Formula, Space group, Functional, Result
Mn7P4 (manganese phosphide), No. 187, r2SCAN, net spin moment 0.0 μ_B/atom
RbScInTe3 (rubidium scandium indium telluride), No. 11, r2SCAN+rVV10, mean atoms-in-molecules (AIM) basin volume for Rb 29.4 Å^3; mean atoms-in-molecules (AIM) basin volume for Sc 11.8 Å^3; mean atoms-in-molecules (AIM) basin volume for In 25.5 Å^3; mean atoms-in-molecules (AIM) basin volume for Te 46.1 Å^3
ordered CoAs0.5P0.5, No. 31, r2SCAN, spontaneous magnetization 0.15 T; spin polarization P at the Fermi energy 47 %
C14H2F10N2O2, No. 14, r2SCAN+rVV10, mean atomic volume 11 Å3/atom